{"formula": "In₂Si₂S₃O₃", "sg": "No. 1", "case": "-1% uniaxial strain along [001]", "xc": "HSE06 hybrid DFT", "calculated smallest valence-to-conduction band gap at the same k-point [eV]": 2.850, "E_strained − E_unstrained [meV/atom]": 0.494, "uniaxial stress (tension positive) [GPa]": -0.981}
{"formula": "Ni2In-type CoMnGe", "xc": "HSE06 hybrid DFT", "V/N [A^3/atom]": 13.3}